| formula | symmetry | system | functional | remark | result | experimental value |
|---|---|---|---|---|---|---|
| AlGe2SbTe5 | P3m1 | - | rev-vdW-DF2 | - | formation energy -0.18 eV atom⁻¹ | - |
| WS3 | P4/nmm | - | GGA-PBE | - | elastic stiffness constant C11 84.10 GPa; elastic stiffness constant C12 45.43 GPa; elastic stiffness constant C13 1.37 GPa; elastic stiffness constant C33 3.16 GPa; elastic stiffness constant C44 -0.40 GPa | - |
| zincblende CdTe | - | uniaxially strained by +2.4% along [001] | WC | doubtful: it includes the strain energy of another functional's geometry | strain energy Es 0.953 meV atom⁻¹ | - |
| AlGaIn2Se6 | R3 | - | SevenNet-l3i5 (machine-learned potential) | - | elastic stiffness constant C44 6.75 GPa; ν (Hill average) 0.404; polycrystalline P-wave velocity 3.732 km/s; aggregate shear-wave velocity VS 1.498 km/s; elastic Debye temperature θD 174.6 K | - |
| Pt2PdNiSi4 | Pm | at 5 GPa | GGA-PBE | - | longest Pt–neighbour distance in the first coordination sphere 2.874 Å; relative volume change -2.770 % | - |
| OSe4Sn5 | I4/mmm | - | GGA-PBEsol | - | formation energy -0.46 eV atom⁻¹ | - |
| GeO2 | P6422 | - | GGA-PBEsol | doubtful | mh* (harmonic average over directions) 3.425 m_0 | - |
| Al2La3O9Ru | P4/mmm | - | GGA-PBEsol | - | mean atomic volume 11.2 Å³/atom | - |
| ordered Hf0.5Zr0.5N | P-6m2 | uniaxially strained by -3% along [0001] | GGA-PBEsol | - | mean atomic volume 11.4 Å³/atom | - |
| ordered MnSe0.5Te0.5 | P3m1 | - | GGA-PBE | not the ground state | average vF 1.480 10⁵ m/s; highest spin magnetic moment among all atomic sites 4.313 Bohr magnetons | - |
| In2N3Sc | Cmc21 | - | MACE-MPA-0 (machine-learned potential) | - | mean atomic volume 15.6 Å³/atom | - |
| ordered Ta0.5Nb0.5As | Imm2 | biaxially strained by +1% in the (001) plane | GGA-PBEsol | - | mean atomic volume 17.3 Å³/atom | - |
| ordered Hf0.5Zr0.5O2 | Pc | biaxially strained by +2% in the (100) plane | LDA | - | mean atomic volume 11.5 Å³/atom | - |
| In2Ga4ScAlO12 | P1 | - | GGA-PBEsol | - | mean atomic volume 11.2 Å³/atom | - |
| ordered SnS1.75Te0.25 | R3m | biaxially strained by -1% in the (0001) plane | LDA | - | mean atomic volume 23.3 Å³/atom | - |
| AlCo3InO6 | Cm | - | r²SCAN | - | magnetic moment per atom 0.00 μB per atom | - |
| HfO6Sr2Ti | Amm2 | uniaxially strained by -2.4% along [100] | r²SCAN | doubtful | electron effective mass 2.11 m_0 | - |
| NZr | P63/mmc | - | GGA-PBEsol | - | lattice constant a 3.158 Å; lattice constant c 5.429 Å; density 7.455 g cm⁻³; average nearest-neighbor distance ⟨dNN⟩ 2.273 Å | NZr (fcc, Fm-3m): density = 7.35 g/cm³ |
| Br6CrRb3 | I4/mmm | - | GGA-PBE | - | magnetic moment per atom 0.30 μB per atom | - |
| Si2Sn | C2/m | - | HSEsol | - | computed smallest direct gap 1.135 eV | - |
| GeTiO3 | Pm-3m | - | GGA-PBEsol | - | formation energy -2.08 eV atom⁻¹ | - |
| Ge3N4 | P31c | +2.4% uniaxial strain along [0001] | HSE06@PBE | - | computed smallest direct gap 3.727 eV | - |
| CMoNRu | P63mc | - | revTPSS | - | density of states within about 0.2 eV of the Fermi energy 0.747 states/eV per atom | - |
| NbZn2 | Fd-3m | - | GGA-PBE | - | polycrystalline P-wave velocity 5.592 km/s; aggregate shear-wave velocity VS 3.234 km/s; elastic Debye temperature θD 432.6 K | - |